Simulation summary

ordered Sr0.5Ca0.5CoO2 [P4/mmm, no. 123], 1/1 superlattice; revTPSS; calculated band gap Eg: 0.00 eV
ordered Cd0.5Mg0.25Zn0.25O [P-4m2, no. 115], 2/2 superlattice; DFT (PBEsol); calculated band gap Eg: 0.29 eV
ordered In0.5Ga0.5S, sheet; HSE06@PBE; calculated band gap Eg: 2.83 eV
ordered Mg0.5Cd0.5Te [P-4m2, no. 115]; DFT (LDA); calculated band gap Eg: 1.27 eV
FePb2Se2Te [P3m1, no. 156]; hybrid DFT (HSE06); calculated band gap Eg: 0.00 eV
stannic sulfide (SnS2), sheet; DFT (r2SCAN); calculated band gap Eg: 1.90 eV
BiSbSeTe2, sheet, bilayer, 180° twist, Te on top of Bi; PBE+D3(BJ); calculated band gap Eg: 0.47 eV
rocksalt magnesium selenide; HSE06@PBE; calculated band gap Eg: 2.67 eV [lab value: MgSe (zinc blende, F-43m): band gap = 4.05 eV (300 K)]
Al2As2Sc2TaV [Pm, no. 6], 2/2 superlattice; DFT (PBEsol); calculated band gap Eg: 0.00 eV
ordered Cd0.5Hg0.5S [P3m1, no. 156], 1/1 superlattice; DFT (PBEsol) (remark: doubtful: the gap is so narrow that the bands may be crossed or inverted); calculated band gap Eg: 0.08 eV
antiperovskite OSnSr3; DFT (r2SCAN) (remark: doubtful: so small a gap may close between the k-points); calculated band gap Eg: 0.05 eV
BrGeI, sheet; rev-vdW-DF2; calculated band gap Eg: 2.32 eV
InO2Se2TlY2 [Pmm2, no. 25], 1/1 superlattice; PBE0@PBE; calculated band gap Eg: 1.57 eV
WSe2, sheet, two layers, parallel, Se over W; r2SCAN+rVV10; calculated band gap Eg: 1.41 eV
STeW, sheet, bilayer, 180° twist, S on top of W; hybrid DFT (HSE06); calculated band gap Eg: 0.43 eV
BiLi2S4Sb [P4/mmm, no. 123], 1/1 superlattice; vdW-DF-C09; calculated band gap Eg: 0.00 eV